According to LAK, AuCd-type NbPt (+2.4% shear strain between [010] and [001]) has a density of states within about 0.2 eV of the Fermi level of 0.822 states/eV per atom and a mean Fermi velocity of 4.207 10⁵ m/s.

At the GGA-PBEsol level, MnCo3Pt2Ni2 in P-4m2 (at 4 GPa) shows a density of states within about 0.2 eV of the Fermi level of 1.107 states/eV per atom, a spin polarisation near the Fermi level of -16.80 % and a largest spin moment on one atom of 3.200 μB.

According to GGA-PBEsol, NbPd₂ in Immm (at 9 GPa) has a density of states within about 0.2 eV of the Fermi level of 0.583 states/eV per atom and a mean Fermi velocity of 5.853 10⁵ m/s.

According to LDA, U2Ir2In in P4/mbm has a density of states within about 0.2 eV of the Fermi level of 2.106 states/eV per atom, a spin polarisation near the Fermi level of 28.80 % and a largest spin moment on one atom of 0.308 μB.

At the TPSS level, Pt₂CuAl in P2/m (+2% uniaxial strain along [001]) shows a density of states within about 0.2 eV of the Fermi level of 0.476 states/eV per atom and a mean Fermi velocity of 5.192 10⁵ m/s.

At the LDA level, MgLaNi₂Ga₂ in P-3m1 (+0.8% biaxial strain in the (0001) plane) shows a density of states within about 0.2 eV of the Fermi level of 0.612 states/eV per atom, an energy relative to the unstrained cell of 1.386 meV/atom and a mean in-plane stress, positive in tension of 1.714 GPa.

At the WC level, Ba₂ZnAg₃Sn₄ in P-4m2 shows a density of states within about 0.2 eV of the Fermi level of 0.449 states/eV per atom.

According to HSE06, Ru₇Ni₃ in C2/m has a density of states within about 0.2 eV of the Fermi level of 0.830 states/eV per atom.

At the r²SCAN level, ScNiCr₂O₆ in R3 (-2.4% uniaxial strain along [11-20]) shows a density of states within about 0.2 eV of the Fermi level of 0.418 states/eV per atom, a spin polarisation near the Fermi level of 99.99 %, a largest spin moment on one atom of 2.638 μB, an energy relative to the unstrained cell of 3.873 meV/atom and a uniaxial stress, positive in tension of -5.354 GPa.

At the LDA level, CrMnPd₆ in P4/mmm (on the lattice of CrMnNi6) shows a density of states within about 0.2 eV of the Fermi level of 0.782 states/eV per atom, a spin polarisation near the Fermi level of 59.90 % and a largest spin moment on one atom of 2.940 μB.

According to LDA, rock-salt NbC in Fm-3m (-0.8% biaxial strain in the (110) plane) has a density of states within about 0.2 eV of the Fermi level of 0.365 states/eV per atom and a mean Fermi velocity of 8.047 10⁵ m/s.

According to r²SCAN, TiTe₃ in P4/mmm (+1% biaxial strain in the (110) plane) has a density of states within about 0.2 eV of the Fermi level of 0.498 states/eV per atom, a mean Fermi velocity of 7.714 10⁵ m/s, a spin polarisation near the Fermi level of 47.58 %, a largest spin moment on one atom of 1.645 μB, an energy relative to the unstrained cell of 2.499 meV/atom and a mean in-plane stress, positive in tension of 1.361 GPa.

At the HISS level, La4GeSi3 in Pmm2 (+1.5% biaxial strain in the (001) plane, other dimensions held) shows a density of states within about 0.2 eV of the Fermi level of 0.645 states/eV per atom, an energy relative to the unstrained cell of 6.756 meV/atom and a mean in-plane stress, positive in tension of 2.721 GPa.

According to r²SCAN, Au2CuSb in P4/mmm (on the lattice of Au2CuBi) (remark: doubtful) has a density of states within about 0.2 eV of the Fermi level of 0.291 states/eV per atom.

At the r2SCAN+SOC level, Al₃Mo₂Cu in P4/mmm shows a density of states within about 0.2 eV of the Fermi level of 0.491 states/eV per atom.

According to GGA-PBEsol, BaRhSO6 in P312 (+1.5% shear strain between [0001] and [11-20]) has a density of states within about 0.2 eV of the Fermi level of 0.541 states/eV per atom, a spin polarisation near the Fermi level of -53.98 %, a largest spin moment on one atom of 0.496 μB, an energy relative to the unstrained cell of 0.325 meV/atom and a shear stress of 0.519 GPa.